Simulation summary

formula & space group & system & method & remark & result \\
\hline
monoclinic ZrO₂ & P2₁/c & sulfur substitutional on oxygen, charge -1, spin 1/2, on the O site with 3 Zr at a mean 2.09 Å, about C1 symmetry, nucleus: Zr with 6 O at 2.15 to 2.29 Å and 1 S at 2.42 Å, with the most spin & HSE06 & not checked against measurements & ⁹¹Zr nuclear quadrupole coupling constant (NQCC) 22.3 MHz; η 0.89 \\
HfZrO₄ & Pc & tungsten substitutional on hafnium, polar orthorhombic phase, Hf and Zr in alternate (001) planes, charge 0, spin 1, about C1 symmetry, nucleus: Zr with 7 O at 2.04 to 2.26 Å, 3.44 Å from the atom with the most spin & PBEsol on HSE06 geometries & not checked against measurements & ⁹¹Zr nuclear quadrupole coupling constant (NQCC) 20.2 MHz \\